| Compound | Space group | Case | Method | Remark | Result |
|---|---|---|---|---|---|
| ThCr2Si2-type BaRu$_2$As$_2$ | - | (101) surface plane, thickness t = 11.9 Å | DFT (PBE) | - | electron work function 4.15 eV |
| alpha-MgH$_2$ | - | (001) surface plane, thickness t = 9.0 Å | DFT (PBEsol) | - | γ$_{surf}$ 0.77 J/m² |
| ZnZrO$_3$ | R3c | (11$\bar{2}$0) surface plane, thickness t = 10.6 Å | DFT (LDA) | - | ionization potential 6.87 eV |
| cubic In$_2$Ge$_2$O$_7$ | - | neutral Cu$_\text{i}$ defect, 44-atom cell, μ$_i$ = μ$_i$(pure element) | vdW-DF | doubtful: it includes the strain energy of another functional's geometry | defect formation enthalpy ΔH$_f$ 5.61 eV |
| Ta$_3$Nb$_4$VC$_2$N$_6$ | Cm | - | r2SCAN+SOC | - | density of states N(E) averaged over approximately E$_F$ ± 0.4 eV 0.349 states/eV per atom |
| Al6PSb2As3 | Pm | - | PET-OMat-S (machine-learned potential) | - | bulk modulus B$_0$ 62 GPa |
| CoCu | P$\bar{6}$m2 | (11$\bar{2}$0) surface plane, thickness t = 6.1 Å | DFT (PBEsol) | - | mean nearest-neighbour (NN) spacing 2.358 Å; slab thickness between the outermost nuclei 4.908 Å; separation of the closest pair of atoms 2.277 Å |
| ZrTi$_3$Si$_4$ | Pm | Na$_\text{Zr}$ defect, 1 in every 4, with -2.4% equibiaxial strain parallel to (100) in the ordered crystal's frame | r2SCAN+D3(BJ) | doubtful: it includes the strain energy of another functional's geometry | ΔE$_{sub}$ 3.59 eV |
| Mo4S3Se5 | P3m1 | P substituting for Se (site 5 of 5), 20% P | DFT (r2SCAN) | doubtful | total spin magnetic moment of the cell 0.386 μB; highest spin moment of any atom 0.196 μB |
| HfTi$_2$VO$_8$ | P2 | - | DFT (PBEsol) | - | calculated largest energy gap near the Fermi level 1.840 eV; calculated E$_{LUMO}$ − E$_{HOMO}$ 0.000 eV |
| Cu5AuSn2 | Amm2 | neutral Sn-on-Cu antisite (site 3 of 3), 32-atom cell, from the pure elements | DFT (PBE) | - | defect formation enthalpy ΔH$_f$ 1.08 eV |
| vacancy-ordered double perovskite Cs$_2$SnI$_6$ | - | (111) surface plane, thickness t = 20.9 Å | PBE0@PBE | - | calculated lowest direct band-gap energy E$_{dir}$ 1.834 eV |